DFT results

Within r2SCAN with HSE06 band edges, an O vacancy (V_O) in triclinic silver molybdenum oxide Ag6Mo10O33 (space group No. 2) (2i, frac. coords. 0.11 0.67 0.02, atomic μ fixed by the host's decomposition phases) (remark: further charges may be stable) is found to have a formation energy with Fermi level at valence band top (charge +2) of -1.59 eV, a formation energy with Fermi level at valence band top (charge +1) of 0.52 eV and a formation energy with Fermi level at valence band top (charge 0) of 2.69 eV. A N-on-O substitution (N_O) in monoclinic ZnTiB2O6 (space group No. 14) (Wyckoff 4e, fractional coordinates (0.48, 0.54, 0.76), defect formation energy minimized over allowed chemical potentials) was studied in r2SCAN with HSE06 band edges, where its formation energy with Fermi level at valence band top (charge +1) equals 1.51 eV, its formation energy with Fermi level at valence band top (charge 0) equals 2.80 eV and its formation energy with Fermi level at valence band top (charge -1) equals 4.86 eV. A Ba vacancy (V_Ba) in orthorhombic BaGeOF4 (space group No. 57) (in the growth limit that most favours this defect) was studied in r2SCAN with HSE06 band edges, where its formation energy with Fermi level at valence band top (charge +2) equals 3.74 eV, its formation energy with Fermi level at valence band top (charge -1) equals 5.42 eV and its formation energy with Fermi level at valence band top (charge -2) equals 7.78 eV. A Li-on-Mg substitution (Li_Mg) in tetragonal magnesium mercury zinc selenide Mg2HgZnSe4 (space group No. 121) (in the growth limit that most favours this defect) was studied in r2SCAN+rVV10 with HSE06 band edges, where its formation energy with Fermi level at valence band top (charge +1) equals 0.79 eV, its formation energy with Fermi level at valence band top (charge 0) equals 0.97 eV and its formation energy with Fermi level at valence band top (charge -1) equals 1.42 eV. La on Hg's site in HgCdO2 (space group R-3m) (in equilibrium with the phases into which the crystal would decompose) was studied in r2SCAN with HSE06 band edges (remark: further charges may be stable), where its formation energy with Fermi level at valence band top (charge +1) equals 2.12 eV and its formation energy with Fermi level at valence band top (charge -1) equals 6.22 eV. Sr on Ag's site in AgTaO3 (space group R-3c) (in equilibrium with the phases into which the crystal would decompose) was studied in r2SCAN with HSE06 band edges (remark: further charges may be stable), where its formation energy with Fermi level at valence band top (charge +1) equals -1.10 eV and its formation energy with Fermi level at valence band top (charge 0) equals 2.27 eV. Within r2SCAN+rVV10 with HSE06 band edges, a Mn-on-In substitution (Mn_In) in rhombohedral indium aluminum antimonide InAlSb2 (space group No. 160) (in the growth limit that most favours this defect) (remark: further charges may be stable) is found to have a formation energy with Fermi level at valence band top (charge -2) of 2.84 eV. Within r2SCAN+rVV10 with HSE06 band edges, Si on Ga's site in MgGa2Se2S2 (space group R-3m) (in the growth that favours it most) (remark: further charges may be stable) is found to have a formation energy with Fermi level at valence band top (charge +1) of -0.66 eV and a formation energy with Fermi level at valence band top (charge -1) of 3.88 eV.